Computed values

Mo2Te3S in Cm
functional: rev-vdW-DF2
average electron effective mass: 0.76 mₑ

ordered Sn$_{0.5}$Ge$_{0.5}$Te in Pm, neutral germanium-on-tin antisite defect (Ge$_\text{Sn}$) (site 2 of 2), simulation box of 32 atoms
functional: DFT-PBEsol
mean radial shift ⟨Δr⟩ of the defect's first neighbours (negative if inward): -0.088 angstrom
displacement d$_{max}$ of the most displaced host atom: 0.124 angstrom

cesium manganese tribromide in P6$_3$/mmc
functional: DFT-PBEsol
remark: not the ground state
G$_{VRH}$: 6.00 GPa
Young's modulus E in the Hill approximation: 15.88 GPa
elastic modulus C$_{11}$: 26.95 GPa
elastic modulus C$_{12}$: 9.33 GPa
elastic modulus C$_{13}$: 5.74 GPa
elastic modulus C$_{33}$: 39.78 GPa
experiment: C33 39.3 GPa (single crystal, 298 K, ultrasonic phase comparison)

magnesium germanium arsenide in I-42d, phosphorus-on-germanium substitution (P$_\text{Ge}$), 1/8 substitution
functional: r2SCAN+rVV10
energy of substitution: 1.39 eV

L12 Pd$_3$Fe in Pm-3m, (311) facet, 6.9-Å-thick slab
functional: DFT-PBEsol
DOS within ~0.2 eV of E$_F$: 0.835 states/eV per atom
spin polarisation of the electronic states near the Fermi level: -43.07 %
maximum spin magnetic moment on a single atom: 3.328 Bohr magnetons

Zr3Nb2N5 in C2/m
functional: PET-MAD-S 1.6 (machine-learned potential)
formation energy from the elements: -1.64 eV/atom

CaIr2SiGe in I4mm, (100) surface, 6.2 Å film
functional: DFT-r2SCAN
DOS within ~0.2 eV of E$_F$: 0.585 states/eV per atom

NiSrSiN in P4/nmm, carbon-on-nitrogen substitution (C$_\text{N}$), 1/8 substitution
functional: GAM
remark: doubtful: it includes the strain energy of another functional's geometry
energy of substitution: 2.73 eV

Sn$_4$CdTe$_5$ in I4/m, (100) facet, 14.8-Å-thick slab
functional: DFT-r2SCAN
work function: 4.20 eV

α-gadolinium sesquisulfide, (001) facet, 15.1-Å-thick slab
functional: DFT-PBEsol
total magnetic moment per atom: 2.80 μ_B/atom

ordered InAs$_{0.25}$Sb$_{0.75}$ in P-1, phosphorus-on-arsenic substitution (P$_\text{As}$), 1/4 substitution
functional: DFT-HSE06
energy of substitution: 0.19 eV

Mg5Ni in P-62m, neutral Mg-on-Ni antisite, 36-atom cell, Ni-rich
functional: MS-B86bl
remark: doubtful: it includes the strain energy of another functional's geometry
defect formation energy: 0.20 eV

Mg$_4$SiGeSe$_8$ in F-43m
functional: PET-MAD-S 1.6 (machine-learned potential)
formation energy from the elements: -0.92 eV/atom

MgCa$_3$O$_4$ in P4/mmm, neutral oxygen monovacancy (V$_\text{O}$) (next to 2 Ca and 4 Mg), simulation box of 32 atoms
functional: TM
theoretical width of the largest electronic gap close to E$_F$: 1.966 eV
theoretical occupied-unoccupied gap: 0.837 eV

SnPtTe4 in P-1
functional: DFT (LDA)
atomic volume: 27.0 Å^3/atom

MnTiSe$_4$ in C2/m
functional: r2SCAN+rVV10
DOS within ~0.2 eV of E$_F$: 0.281 states/eV per atom
spin polarisation of the electronic states near the Fermi level: 66.11 %
maximum spin magnetic moment on a single atom: 3.372 Bohr magnetons

Au$_2$YMg in P4/mmm
functional: PET-OMat-S (machine-learned potential)
formation energy from the elements: -0.75 eV/atom

Sb2Te3 in P-3m1, sheet, 1 layer
functional: DFT (LDA)
ionisation energy: 5.20 eV

CuPt$_5$W$_4$ in P4/mmm, (110) facet, 7.7-Å-thick slab
functional: r2SCAN+SOC
remark: doubtful: it includes the strain energy of another functional's geometry
surface energy σ: 2.70 J/m²

Ga$_2$NiLu$_3$Ge$_3$ in P-62m
functional: PET-OMat-S (machine-learned potential)
atomic volume: 18.7 Å^3/atom

AgZn in Fd-3m
functional: DFT-HSE06
B$_0$: 88 GPa

CoPdNi3 in Cm
functional: DFT-PBEsol
total magnetic moment per atom: 0.81 μ_B/atom

C14 Laves phase BaNa$_2$ in P6$_3$/mmc, neutral interstitial nitrogen (N$_\text{i}$), simulation box of 36 atoms
functional: DFT-PBEsol
DOS within ~0.4 eV of E$_F$: 0.791 states/eV per atom

CsKCdSn in Amm2, neutral Cs interstitial, 32-atom cell, from the pure elements
functional: DFT-HSE06
remark: doubtful: it includes the strain energy of another functional's geometry
defect formation energy: 1.02 eV